crystal & symmetry & case & method & remark & result & expt. \\
\hline
NbRu₃Al₂(101̄0) surface & P3̄m1, No. 164 & 11.3 Å slab & PBE & - & work function 4.37 eV & - \\
rock-salt GeTe(1 0 0) surface & Fm3̄m, No. 225 & 6.0 Å slab & PBE & - & electron affinity 3.32 eV & GeTe (R3m): electron affinity 4.2 eV (2e+20 carriers per cm³, from Al-Al2O3-GeTe junction, tunnelling) \\
Si₃Ge₅ & P4̄3m, No. 215 & - & GFN1-xTB (tight binding) & - & bulk modulus 74 GPa & - \\
WMoS3Se & Pm & sheet, 2 layers & PBE+D3(BJ) & - & hole mass (harmonic mean over directions) 1.126 m_e & - \\
FeSi-type CoSi & - & neutral vacancy on the cobalt sublattice (VCo), 32-atom simulation cell, Co-rich chemical potentials & LDA & doubtful: it includes the strain energy of another functional's geometry & defect formation energy 1.93 eV & - \\
Hf₃ZrTe₃S₂Se₃ & Cm, No. 8 & - & PBE+D3(BJ) & - & volume 25.5 Å³ per atom & - \\
beta-Si3N4 & P63/m & neutral N vacancy (site 1 of 2), 42-atom cell, N-rich & PBEsol & - & defect formation energy 5.83 eV & - \\
K₂NaAu₃Sb₂ & R3̄m, No. 166 & - & PBE & - & volume 30.4 Å³ per atom & - \\
Pb₃SnSeTe₃(1 1 0) surface & P4/mmm, No. 123 & 6.4 Å slab & SevenNet-0 (machine-learned potential) & - & surface energy 0.09 J/m² & - \\
KAlF₄(1 0 0) surface & I4̄m2, No. 119 & 14.6 Å slab & PW91 & - & electron affinity 2.70 eV & - \\
TiPtCuAl₃ & Amm2, No. 38 & - & r2SCAN & - & computed band gap 0.00 eV & - \\
In₆N₅As & R3, No. 146 & - & GFN1-xTB (tight binding) & - & bulk modulus 67 GPa & - \\
ZrTi₂H₃ & Ama2, No. 40 & neutral titanium-on-zirconium antisite (TiZr), 24-atom host supercell, chemical potentials taken from the elemental phases & rSCAN & doubtful: it includes the strain energy of another functional's geometry & defect formation energy 0.21 eV & - \\
HfSn₂Te₃S₂Se & - & atomically thin sheet & PBEsol & doubtful: it includes the strain energy of another functional's geometry & energy of mixing from HfSn2S5Se and HfSn2Te5Se as such sheets 15.63 meV/atom & - \\
TiMoAl₆ & C2/m, No. 12 & neutral molybdenum-on-aluminum antisite (MoAl) (next to 8 Al, 2 Mo and 2 Ti), supercell size: 24 atoms & PBEsol & - & density of states within about 0.4 eV of the Fermi level 0.424 states/eV per atom & - \\
AlSe & C2/m, No. 12 & - & r2SCAN+D3(BJ) & - & computed band gap 1.55 eV & - \\
InGa₃As₂Sb₂ & P3m1, No. 156 & aluminum at the gallium position (AlGa) (site 3 of 3), +1.6% (0001) epitaxial strain, dopant fraction 1/12 & LDA & doubtful: it includes the strain energy of another functional's geometry & substitution energy -0.25 eV & - \\
MoSe2 & P21/m & - & LDA & - & volume 20.0 Å³ per atom & - \\
Cd2AsBr & P3m1 & - & PBE & - & energy of formation -0.37 eV per atom & - \\
BN & - & (101̄0) thin film, ~9 Å thick, outermost B replaced by Al & WC & - & density of states within about 0.2 eV of the Fermi level 0.131 states/eV per atom & - \\
MnSi₂(1 0 1) surface & I4/mcm, No. 140 & 5.4 Å slab & PBE & doubtful & work function 4.65 eV & - \\
Li₄TiO₄ & Cmcm, No. 63 & - & PBE & - & computed widest gap near the Fermi level 4.601 eV; computed gap between filled and empty levels 4.601 eV & - \\
Hf₃ZrS₈ & P3̄m1, No. 164 & atomically thin sheet, 2L & PBE0@PBE & - & ionization potential 7.24 eV & - \\
B1 KF(0 0 1) surface & - & 10.8 Å slab & PBE0@PBE & - & ionization potential 8.17 eV & KF (Fm-3m): ionisation energy 10.44 eV (photoelectric threshold) \\